Formula & System & Theory & Remark & Result \\
\hline
missing O atom with H added, near the boundary of amorphous HfO$_{2}$ on amorphous InGa$_{3}$Zn$_{2}$O$_{8}$ & within non-crystalline HfO$_{2}$, 0.1 Å from interface no. 2 & HISS & one site in one model; the glass itself may hold the carrier; the passivant doesn't stay bonded at the defect; a nearby site is lower; a lower state of another sort isn't counted; the same calculation in HSE06 missed its lab check & +3/+1 CTL referenced to the VBM of amorphous InGa$_{3}$Zn$_{2}$O$_{8}$ 3.80 eV \\
Sn on Ga's site with added H near the interface of amorphous Al2O3 on amorphous InGa3Zn2O8 & 6.3 Å into the amorphous InGa3Zn2O8 from interface 1 & HISS & one site in one model; one charge is only metastable; includes a wider rearrangement of the stack; its depth differs with its charge; the same calculation in HSE06 missed its lab check & +2/+1 CTL referenced to the VBM of amorphous InGa$_{3}$Zn$_{2}$O$_{8}$ 5.18 eV \\